{"compound": "rhombohedral TaYN2", "space_group": "R-3m", "method": "r2SCAN", "cell length a [Å]": 3.234, "lattice constant c [Å]": 16.10, "ρ_calc [g cm⁻³]": 10.17, "mean distance to the closest neighbouring atom [Å]": 2.257, "closest atom–atom distance [Å]": 2.210}